Simulation summary

formula & space group & system & theory & remark & result & expt. \\
\hline
Ti$_2$NAs & P6$_3$/mmc, #194 & V$_{\mathrm{Ti}}$ (q = 0) defect, 32-atom cell & HSE06 & - & electronic DOS in a window of about ±0.4 eV centered on the Fermi energy 0.320 states/eV per atom & - \\
SnSi$_8$C & P1, #1 & V$_{\mathrm{Si}}$ (q = 0) defect (site 8 of 8), 30-atom cell, from the pure elements & r2SCAN+rVV10 & - & defect formation energy 3.8 eV & - \\
Co-Ni-Cu compound CoNiCu$_2$ & P3m1, #156 & V$_{\mathrm{Cu}}$ (q = 0) defect (next to 3 Co and 9 Cu), 36-atom cell, from the pure elements & PET-OMat-S (machine-learned potential) & - & defect formation energy 1.1 eV & - \\
Ta-Nb compound Ta$_2$Nb & I4/mmm, #139 & - & vdW-DF-cx & - & computed band gap 0.0 eV & - \\
Ga$_2$Al$_9$InP$_6$Sb$_6$ & P1, #1 & middle pair & HSE06 & - & computed max. energy gap near E$_F$ 1.103 eV; computed HOMO-LUMO gap 1.103 eV & - \\
KIrS2 & R-3m & - & r2SCAN+D3(BJ) & - & volume 20 Å^3/atom & - \\
Pd-Cu compound PdCu$_8$ & I4/mmm, #139 & (100) surface, 7.6 Å film & PBEsol & - & electronic DOS in a window of about ±0.2 eV centered on the Fermi energy 0.365 states/eV per atom & - \\
hafnium silicide Hf$_3$Si$_2$ & P4/mbm, #127 & (101) surface, 6.4 Å film & PBEsol & - & WF 3.8 eV & - \\
Zr-Fe-Cu compound Zr$_3$Fe$_2$Cu & P4/mmm, #123 & - & mBEEF & doubtful: it includes the strain energy of another functional's geometry & enthalpy of formation -0.2 eV atom⁻¹ & - \\
Sr2SnS3 & C2/c & (001) surface, 15.9 Å film & r²SCAN & - & electron affinity (EA) 1.4 eV & - \\
FeSi-type ruthenium monosilicide & - & - & r²SCAN & - & a 4.709 Å & a = 4.7 Å (cubic, T^4) \\
potassium thorium gold telluride K$_2$ThAu$_2$Te$_4$ & C2/m, #12 & (010) surface, 9.1 Å film & HSEsol & - & computed band gap 1.5 eV & - \\
scheelite-type barium molybdate(VI) & I4$_1$/a, #88 & Pd$_{\mathrm{Mo}}$ defect, 1 in 4 & PBEsol+DMFT & - & maximum long-time d-shell magnetic moment in the paramagnetic phase 0.037 μ_B; largest equal-time local magnetic moment of any d shell 1.298 μ_B & - \\
Ti-V-Sn compound TiV$_2$Sn & P4$_2$/mmc, #131 & Nb$_{\mathrm{Ti}}$ defect, 25% Nb & HSE06 & doubtful: the cells may differ in a second way, such as a distortion that only some of them made, so their differences needn't come from the stated change & electronic DOS in a window of about ±0.4 eV centered on the Fermi energy 0.797 states/eV per atom & - \\
scandium rhodium germanide Sc$_4$Rh$_7$Ge$_6$ & Im-3m, #229 & Nb$_{\mathrm{Sc}}$ defect, 1 in 8 & rev-vdW-DF2 & doubtful: it includes the strain energy of another functional's geometry & substitution energy E$_{sub}$ 1.9 eV & - \\
Ti5Nb & Amm2 & (010) surface, 6.5 Å film & r²SCAN & - & ⟨d$_{NN}$⟩ 2.690 Å; film thickness (nucleus to nucleus) 4.757 Å; smallest interatomic separation 2.648 Å & - \\
scandium indium sulfide Sc$_6$InS$_4$ & P2$_1$/m, #11 & V$_{\mathrm{Sc}}$ (q = 0) defect (3-fold site), 44-atom cell & r²SCAN & - & electronic DOS in a window of about ±0.4 eV centered on the Fermi energy 0.544 states/eV per atom & - \\
ordered Hg$_{0.375}$Zn$_{0.625}$S$_{0.375}$Se$_{0.625}$ & P3m1, #156 & V$_{\mathrm{S}}$ (q = 0) defect (site 3 of 3), 48-atom cell & HISS & - & computed max. energy gap near E$_F$ 1.301 eV; computed HOMO-LUMO gap 1.301 eV & - \\
(11-20) ZnAlPS surface & R3m, #160 & 13.4 Å film & r2SCAN+D3(BJ)-ATM & - & ionization energy 6.1 eV & - \\
magnesium lead selenide MgPb$_4$Se$_5$ & C2/m, #12 & - & PBEsol & - & lowest optical-branch frequency at the BZ center (negative for an imaginary mode) 41.34 1/cm & - \\
Au-Cu-In-Sn compound Au$_2$Cu$_3$InSn$_6$ & P-3m1, #164 & (10-10) surface, 11.2 Å film & PBEsol & - & WF 4.3 eV & - \\
MgLa2NbO6 & R-3 & Cl substituting for O, 1 in 18 & r²SCAN & - & a 5.795 Å; c-axis lattice parameter 13.75 Å; average distance from the dopant site to its 2 nearest neighbors 2.531 Å; lattice volume change on a per-atom basis 4.899 % & - \\
(010) Ga$_2$AlBAs$_4$ surface & Cm, #8 & 5.7 Å film & LDA & - & ionization energy 5.2 eV & - \\
technetium palladium oxide TcPdO$_4$ & P2$_1$/c, #14 & - & SevenNet-0 (machine-learned potential) & - & volume 11 Å^3/atom & - \\